## AuGeAs2 (C2/m)
optB88-vdW results
density of states N(E) averaged over approximately EF ± 0.2 eV: 0.361 states/eV per atom
mean carrier speed at the Fermi energy: 8.560 10⁵ m/s

## Pb3Ge5 (Amm2)
LDA results
density of states N(E) averaged over approximately EF ± 0.2 eV: 0.129 states/eV per atom

## TiRh2Ge2 (I4/mmm), +1% (001) biaxial strain
PBEsol results
density of states N(E) averaged over approximately EF ± 0.2 eV: 0.597 states/eV per atom
strain energy: 2.554 meV atom⁻¹
half-trace of the in-plane stress tensor (compression negative): 2.504 GPa

## CaCuSn (P4/nmm)
r²SCAN results
density of states N(E) averaged over approximately EF ± 0.2 eV: 0.492 states/eV per atom
ħω_p (directional average): 4.342 eV
ħω_p,ab: 5.104 eV
free-carrier plasma energy in the c direction: 2.113 eV
orientation-averaged ρλ product: 16.36 10⁻¹⁶ Ω m²
in-plane ρ0 × λ (⊥ c): 11.94 10⁻¹⁶ Ω m²

## ScRhCu2 (P4/mmm)
r2SCAN+rVV10 results
density of states N(E) averaged over approximately EF ± 0.2 eV: 0.182 states/eV per atom
mean carrier speed at the Fermi energy: 5.267 10⁵ m/s

## ordered Ta0.375Nb0.625 (P4/mmm)
PBEsol results
density of states N(E) averaged over approximately EF ± 0.2 eV: 1.479 states/eV per atom

## BaRhO2 (Cmcm)
LDA results
density of states N(E) averaged over approximately EF ± 0.2 eV: 0.479 states/eV per atom

## PdNiGe2 (Pmc21)
r²SCAN results
density of states N(E) averaged over approximately EF ± 0.2 eV: 0.295 states/eV per atom

## Zr2CN (Pnnm)
PBEsol results
density of states N(E) averaged over approximately EF ± 0.2 eV: 0.377 states/eV per atom

## Nb3Pd2 (I4/mmm)
PBEsol results
density of states N(E) averaged over approximately EF ± 0.2 eV: 0.744 states/eV per atom
C11: 354.8 GPa
C12: 119.3 GPa
C13: 140.6 GPa
C33: 356.6 GPa
C44: 82.26 GPa

## YOsGe3 (I4mm)
PBEsol results
density of states N(E) averaged over approximately EF ± 0.2 eV: 0.344 states/eV per atom

## Rh2LiSi2 (P4/mbm)
TM results
density of states N(E) averaged over approximately EF ± 0.2 eV: 0.233 states/eV per atom

## La2NiCu3 (Pmm2)
HSE06 results
density of states N(E) averaged over approximately EF ± 0.2 eV: 0.577 states/eV per atom

## TaAuAl (I4mm)
HSE06 results
density of states N(E) averaged over approximately EF ± 0.2 eV: 0.426 states/eV per atom
mean carrier speed at the Fermi energy: 4.879 10⁵ m/s

## PtNi5 (P-6m2), +0.75% biaxial strain in the (0001) plane
PBEsol+SOC results
density of states N(E) averaged over approximately EF ± 0.2 eV: 2.008 states/eV per atom
largest on-site spin moment: 0.695 μ_B
largest orbital moment magnitude on any atom: 0.066 μ_B

## TaNi6Ga (P4/mmm)
HISS+SOC results
density of states N(E) averaged over approximately EF ± 0.2 eV: 0.138 states/eV per atom

## Y2Ir2In (Immm)
vdW-DF2 results
density of states N(E) averaged over approximately EF ± 0.2 eV: 0.733 states/eV per atom

## MnCoRhSn (Pmmm)
r²SCAN results
remark: doubtful: it relaxed to a cell whose proportions differ from the given one's by over 8%
density of states N(E) averaged over approximately EF ± 0.2 eV: 0.425 states/eV per atom
mean carrier speed at the Fermi energy: 3.804 10⁵ m/s
DOS spin polarization near EF: 21.72 %
Voigt–Reuss–Hill shear modulus: 69.94 GPa
E_Hill: 182.4 GPa
largest on-site spin moment: 3.887 μ_B

## ScRhPdCd (F-43m), in the ScRhNiCd lattice
LDA results
density of states N(E) averaged over approximately EF ± 0.2 eV: 0.516 states/eV per atom
mean carrier speed at the Fermi energy: 3.772 10⁵ m/s

## Ca2AuMg (P4/mmm)
PBEsol results
density of states N(E) averaged over approximately EF ± 0.2 eV: 0.795 states/eV per atom
mean carrier speed at the Fermi energy: 4.850 10⁵ m/s
Voigt–Reuss–Hill shear modulus: 18.16 GPa
E_Hill: 47.08 GPa
C11: 62.08 GPa
C12: 18.07 GPa

## WAl3 (Pm-3m), in the TiAl3 lattice
PBEsol results
density of states N(E) averaged over approximately EF ± 0.2 eV: 0.780 states/eV per atom
mean carrier speed at the Fermi energy: 4.078 10⁵ m/s

## Hf2TaW2N5 (P3m1), in the Ti2TaW2N5 lattice
r2SCAN+SOC results
density of states N(E) averaged over approximately EF ± 0.2 eV: 0.262 states/eV per atom

## HfCuGaAl (Pmmm)
r²SCAN results
density of states N(E) averaged over approximately EF ± 0.2 eV: 0.307 states/eV per atom
mean carrier speed at the Fermi energy: 6.911 10⁵ m/s
Voigt–Reuss–Hill shear modulus: 79.12 GPa
E_Hill: 196.9 GPa
polycrystalline Poisson's ratio ν (Hill average): 0.244
aggregate compressional wave velocity VP: 5.104 km/s

## rock-salt ZnS (Fm-3m)
LDA (VWN) results
density of states N(E) averaged over approximately EF ± 0.2 eV: 0.275 states/eV per atom
mean carrier speed at the Fermi energy: 3.742 10⁵ m/s